Simulation summary

crystal; space group; case; method; remark; result
α-alumina; -; Rh at an interstitial site, net spin 0 μB at charge -1 and 1 μB at charge -2; r2SCAN; "the same atoms are lower as another defect; from an extrapolated curve; such values missed their lab check"; "relaxation energy (charge -2, from the geometry of charge -1) 1.50 eV; Huang Rhys factor (charge -2, from the geometry of charge -1) 41"
monoclinic HfO2; P21/c; interstitial Rh, net spin 1 μB at charge +2 and 0 μB at charge +1; DD-r2SCAN; such values missed their lab check; "relaxation energy (charge +2, from the geometry of charge +1) 0.94 eV; Huang Rhys factor (charge +2, from the geometry of charge +1) 25; effective phonon energy (charge +2, along the +2/+1 configuration coordinate) 30 meV; relaxation energy (charge +1, from the geometry of charge +2) 1.00 eV; Huang Rhys factor (charge +1, from the geometry of charge +2) 26; effective phonon energy (charge +1, along the +2/+1 configuration coordinate) 32 meV"
α-quartz silica; -; Au at an interstitial site, net spin 1 μB at charge 0 and 0 μB at charge -1, in a metastable form at charge 0; HISS; "one charge is never the lowest (negative U); such values missed their lab check"; "relaxation energy (charge 0, from the geometry of charge -1) 1.02 eV; Huang Rhys factor (charge 0, from the geometry of charge -1) 31; effective phonon energy (charge 0, along the 0/-1 configuration coordinate) 24 meV; relaxation energy (charge -1, from the geometry of charge 0) 1.09 eV; Huang Rhys factor (charge -1, from the geometry of charge 0) 33; effective phonon energy (charge -1, along the 0/-1 configuration coordinate) 25 meV"
c-silicon; -; H at an interstitial site adjacent to a substitutional Sb atom, net spin 0 μB at charge +2 and 1 μB at charge +1; DD-r2SCAN; "one charge is never the lowest (negative U); the pair isn't bound at some charges; such values missed their lab check"; "relaxation energy (charge +2, from the geometry of charge +1) 0.06 eV; Huang Rhys factor (charge +2, from the geometry of charge +1) 2.3; effective phonon energy (charge +2, along the +2/+1 configuration coordinate) 27 meV; relaxation energy (charge +1, from the geometry of charge +2) 0.06 eV; Huang Rhys factor (charge +1, from the geometry of charge +2) 2.2; effective phonon energy (charge +1, along the +2/+1 configuration coordinate) 29 meV"
α-germanium selenide; -; Cr at an interstitial site; r2SCAN+rVV10 with HSE06 band edges; "a lower state may be missing; unreliable, as a larger cell changes the relaxation energy greatly"; "relaxation energy (electron capture at charge +2) 0.26 eV; mean phonon energy (electron capture at charge +2) 15 meV"
β-silicon nitride; -; Ir-on-Si substitution, net spin 0 μB at charge -3 and 1 μB at charge -4; HISS; "a lower electronic state was found; an unsure charge correction; such values missed their lab check"; "relaxation energy (charge -3, from the geometry of charge -4) 1.39 eV; Huang Rhys factor (charge -3, from the geometry of charge -4) 45; effective phonon energy (charge -3, along the -3/-4 configuration coordinate) 27 meV; relaxation energy (charge -4, from the geometry of charge -3) 1.14 eV; Huang Rhys factor (charge -4, from the geometry of charge -3) 38; effective phonon energy (charge -4, along the -3/-4 configuration coordinate) 25 meV"
4H-silicon carbide; -; C monovacancy, on the quasi-cubic site of C, net spin 0 μB at charge 0 and 1 μB at charge -1; HSE06; "one charge is never the lowest (negative U); such values missed their lab check"; "relaxation energy (charge 0, from the geometry of charge -1) 0.69 eV; Huang Rhys factor (charge 0, from the geometry of charge -1) 18; effective phonon energy (charge 0, along the 0/-1 configuration coordinate) 34 meV; relaxation energy (charge -1, from the geometry of charge 0) 0.53 eV; Huang Rhys factor (charge -1, from the geometry of charge 0) 17; effective phonon energy (charge -1, along the 0/-1 configuration coordinate) 28 meV"
zinc-blende SiGe; F-43m; interstitial Mn, an ordered alloy, net spin 4 μB at charge +1 and 3 μB at charge 0; HSE06; "the spin is unsure; such values missed their lab check"; "relaxation energy (charge +1, from the geometry of charge 0) 0.09 eV; Huang Rhys factor (charge +1, from the geometry of charge 0) 5.3; effective phonon energy (charge +1, along the +1/0 configuration coordinate) 17 meV; relaxation energy (charge 0, from the geometry of charge +1) 0.08 eV; Huang Rhys factor (charge 0, from the geometry of charge +1) 4.7; effective phonon energy (charge 0, along the +1/0 configuration coordinate) 17 meV"
3C-gallium phosphide; -; Tc-on-Ga substitution, net spin 0 μB at charge 0 and 1 μB at charge -1; r2SCAN; such values missed their lab check; "relaxation energy (charge 0, from the geometry of charge -1) 0.16 eV; Huang Rhys factor (charge 0, from the geometry of charge -1) 8.1; effective phonon energy (charge 0, along the 0/-1 configuration coordinate) 19 meV; relaxation energy (charge -1, from the geometry of charge 0) 0.16 eV; Huang Rhys factor (charge -1, from the geometry of charge 0) 7.9; effective phonon energy (charge -1, along the 0/-1 configuration coordinate) 18 meV"
α-germanium; -; Zn at an interstitial site, net spin 0 μB at charge +2 and 1 μB at charge +1; r2SCAN; "one charge would lose its carrier to a band; such values missed their lab check"; "relaxation energy (charge +2, from the geometry of charge +1) 0.01 eV; Huang Rhys factor (charge +2, from the geometry of charge +1) 0.67; effective phonon energy (charge +2, along the +2/+1 configuration coordinate) 19 meV; relaxation energy (charge +1, from the geometry of charge +2) 0.01 eV; Huang Rhys factor (charge +1, from the geometry of charge +2) 0.66; effective phonon energy (charge +1, along the +2/+1 configuration coordinate) 19 meV"
InGaZnO4 (IGZO); P2/m; H at an interstitial site adjacent to an O monovacancy, with its cations ordered, on the O site with 3 In + 1 Zn neighbours at a mean 2.12 Å, net spin 1 μB at charge +2 and 0 μB at charge +1, in a metastable form at charge +1; HISS; "one charge is never the lowest (negative U); the pair isn't bound at some charges; such values missed their lab check"; "relaxation energy (charge +2, from the geometry of charge +1) 1.47 eV; relaxation energy (charge +1, from the geometry of charge +2) 1.04 eV"
wurtzite gallium nitride; P6_3mc; H at an interstitial site, net spin 1 μB at charge 0 and 0 μB at charge -1; HSE06; "one charge is never the lowest (negative U); such values missed their lab check"; "relaxation energy (charge 0, from the geometry of charge -1) 0.88 eV; Huang Rhys factor (charge 0, from the geometry of charge -1) 21; effective phonon energy (charge 0, along the 0/-1 configuration coordinate) 37 meV; relaxation energy (charge -1, from the geometry of charge 0) 1.06 eV; Huang Rhys factor (charge -1, from the geometry of charge 0) 23; effective phonon energy (charge -1, along the 0/-1 configuration coordinate) 44 meV"